DFT results

| compound | system | theory | remark | result |
|---|---|---|---|---|
| interstitial H near the interfaces of HfO2 on an interfacial SiO2 layer on Si(110) | 5.2 Å into the amorphous HfO2 from interface 3, the second interface of SiO2 with HfO2, bonded to 1 O at charge +1, bonded to 2 Hf at charge -1, Fermi level at the VBM of Si, against H2 molecules | HISS | one site in one model; not checked against measurements | formation energy (charge +1) -0.64 eV |
| Mo((CH3)3CN)(N(CH3)2)2 adsorbed on Mo(321) | - | optB88-vdW//rev-vdW-DF2 | the same calculation in rev-vdW-DF2 missed its lab check | formation energy (against Mo(s), CH4(g), NH3(g) and H2(g)) 2.71 eV |